Formula  Space group  System  Theory  Remark  Result
CdInSbTe  R3m  Te vacancy, in the growth that favours it most  r²SCAN+rVV10 with HSE06 band edges  further charges may be stable  E_form at the VBM (q = +2) 1.05 eV; E_form at the VBM (q = +1) 1.58 eV; E_form at the VBM (q = 0) 1.53 eV
tetragonal NdOCl  #129  substitutional Zr on the Nd site (Zr_{Nd}), at the defect's most favorable μ limit  r²SCAN with HSE06 band edges  -  E_form at the VBM (q = +1) -3.51 eV; E_form at the VBM (q = 0) 1.08 eV; E_form at the VBM (q = -1) 7.24 eV; E_form at the VBM (q = -2) 13.68 eV
tetragonal MgZnTe2  #122  substitutional vanadium on the Mg site, at the defect's most favorable μ limit  r²SCAN+rVV10 with HSE06 band edges  -  E_form at the VBM (q = +2) 0.40 eV; E_form at the VBM (q = +1) 0.06 eV; E_form at the VBM (q = 0) 1.10 eV; E_form at the VBM (q = -1) 3.58 eV; E_form at the VBM (q = -2) 6.91 eV
monoclinic YCo3O6  #12  Y on the Co site (Y_{Co}), Wyckoff position 4h (0, 0.17, 0.5), chemical potentials set by the host's decomposition phases  r²SCAN with HSE06 band edges  further charges may be stable  E_form at the VBM (q = 0) 2.84 eV; E_form at the VBM (q = -1) 6.20 eV; E_form at the VBM (q = -2) 9.79 eV; E_form at the VBM (q = -3) 13.83 eV